Computed values

glassy Ge0.07Sb0.23Te0.24Se0.46
functional: r2SCAN with HSE06's shift
remark: a learned potential made the glass; this method failed a lab check: Tauc gap, between like materials
computed Tauc gap: 0.986 eV

glassy Ge0.05Sb0.33Te0.62
functional: r2SCAN with HSE06's shift
remark: a learned potential made the glass; this method failed a lab check: Tauc gap, between like materials
computed Tauc gap: 0.756 eV

glassy Ge0.4Si0.08Se0.52
functional: r2SCAN with HSE06's shift
remark: a learned potential made the glass; this method failed a lab check: Tauc gap, between like materials
computed Tauc gap: 1.036 eV

glassy B0.66Al0.24Ba0.1O1.45
functional: r2SCAN with HSE06's shift
remark: a learned potential made the glass
computed Tauc gap: 6.927 eV
refractive index at 633 nm: 1.561

amorphous Si50Ti50 oxide
functional: r2SCAN with HSE06's shift
remark: a learned potential made the glass
computed Tauc gap: 4.524 eV
refractive index at 633 nm: 1.835

glassy Al0.71Ge0.21Si0.08O1.645
functional: r2SCAN with HSE06's shift
remark: a learned potential made the glass
computed Tauc gap: 4.899 eV
refractive index at 633 nm: 1.691

glassy Ge0.24Sb0.19Se0.44S0.13
functional: r2SCAN with HSE06's shift
remark: a learned potential made the glass; this method failed a lab check: Tauc gap, between like materials
computed Tauc gap: 1.337 eV

glassy Si0.57Al0.27Mg0.16O1.705
functional: r2SCAN with HSE06's shift
remark: a learned potential made the glass
computed Tauc gap: 6.185 eV
refractive index at 633 nm: 1.554

amorphous Hf62Al38 oxynitride with 40% N
functional: r2SCAN with HSE06's shift
remark: a learned potential made the glass
computed Tauc gap: 3.578 eV
refractive index at 633 nm: 2.242

amorphous Ta55Ti32Si13 oxide
functional: r2SCAN with HSE06's shift
remark: a learned potential made the glass
computed Tauc gap: 4.463 eV
refractive index at 633 nm: 2.071

amorphous Ga6Se94
functional: r2SCAN with HSE06's shift
remark: a learned potential made the glass; this method failed a lab check: Tauc gap, between like materials
computed Tauc gap: 1.422 eV

glassy Nb0.66Si0.21Hf0.13O2.33
functional: r2SCAN with HSE06's shift
remark: a learned potential made the glass
computed Tauc gap: 4.277 eV
refractive index at 633 nm: 1.989

glassy Ge0.13Te0.11Se0.27S0.49
functional: r2SCAN with HSE06's shift
remark: a learned potential made the glass; this method failed a lab check: Tauc gap, between like materials
computed Tauc gap: 1.584 eV

glassy Ta0.51Al0.26Ge0.23O2.125
functional: r2SCAN with HSE06's shift
remark: a learned potential made the glass
computed Tauc gap: 4.887 eV
refractive index at 633 nm: 1.912

glassy Ca0.36Al0.33Si0.31O1.475
functional: r2SCAN with HSE06's shift
remark: a learned potential made the glass
computed Tauc gap: 6.041 eV
refractive index at 633 nm: 1.637

glassy Si0.5Li0.25Sr0.25O1.375
functional: r2SCAN with HSE06's shift
remark: a learned potential made the glass
computed Tauc gap: 6.219 eV
refractive index at 633 nm: 1.598

glassy Al0.52Si0.37Zr0.11O1.74
functional: r2SCAN with HSE06's shift
remark: a learned potential made the glass
computed Tauc gap: 5.779 eV
refractive index at 633 nm: 1.674

glassy Ti0.69Pb0.18Si0.13O1.82
functional: r2SCAN with HSE06's shift
remark: a learned potential made the glass
computed Tauc gap: 3.902 eV
refractive index at 633 nm: 2.257

glassy Ta0.68Zr0.32O2.34
functional: r2SCAN with HSE06's shift
remark: a learned potential made the glass
computed Tauc gap: 4.803 eV
refractive index at 633 nm: 2.157

glassy Hf0.65Al0.3Sr0.05O1.8
functional: r2SCAN with HSE06's shift
remark: a learned potential made the glass
computed Tauc gap: 5.641 eV
refractive index at 633 nm: 1.964

glassy Ta0.71Ti0.15Sc0.14O2.285
functional: r2SCAN with HSE06's shift
remark: a learned potential made the glass
computed Tauc gap: 4.514 eV
refractive index at 633 nm: 2.170

glassy Hf0.84Nb0.16O2.08
functional: r2SCAN with HSE06's shift
remark: a learned potential made the glass
computed Tauc gap: 4.369 eV
refractive index at 633 nm: 2.131

amorphous As19Ge6Te68Se7
functional: r2SCAN with HSE06's shift
remark: a learned potential made the glass; this method failed a lab check: Tauc gap, between like materials
computed Tauc gap: 0.648 eV

glassy SiSrBOxNy (Si:Sr:B = 59:34:7, O:N = 86:14)
functional: r2SCAN with HSE06's shift
remark: a learned potential made the glass
computed Tauc gap: 5.560 eV
refractive index at 633 nm: 1.666

glassy Ta0.53La0.47O2.03
functional: r2SCAN with HSE06's shift
remark: a learned potential made the glass
computed Tauc gap: 5.135 eV
refractive index at 633 nm: 2.075

glassy Hf0.7Zr0.2Al0.1O1.95
functional: r2SCAN with HSE06's shift
remark: a learned potential made the glass
computed Tauc gap: 5.406 eV
refractive index at 633 nm: 2.091

glassy Ge0.45Te0.39Se0.16
functional: r2SCAN with HSE06's shift
remark: a learned potential made the glass; this method failed a lab check: Tauc gap, between like materials
computed Tauc gap: 0.511 eV

amorphous Ti58Nb42 oxide
functional: r2SCAN with HSE06's shift
remark: a learned potential made the glass
computed Tauc gap: 4.093 eV
refractive index at 633 nm: 2.313

glassy Ti0.54Nb0.26W0.2O2.33
functional: r2SCAN with HSE06's shift
remark: a learned potential made the glass
computed Tauc gap: 4.062 eV
refractive index at 633 nm: 2.212

glassy Ta0.61Ti0.39O2.305
functional: r2SCAN with HSE06's shift
remark: a learned potential made the glass
computed Tauc gap: 4.297 eV
refractive index at 633 nm: 2.204

amorphous Ge35Sb14Se29Te22
functional: r2SCAN with HSE06's shift
remark: a learned potential made the glass; this method failed a lab check: Tauc gap, between like materials
computed Tauc gap: 0.639 eV

glassy Ba0.39Al0.34Si0.27O1.44
functional: r2SCAN with HSE06's shift
remark: a learned potential made the glass
computed Tauc gap: 5.680 eV
refractive index at 633 nm: 1.668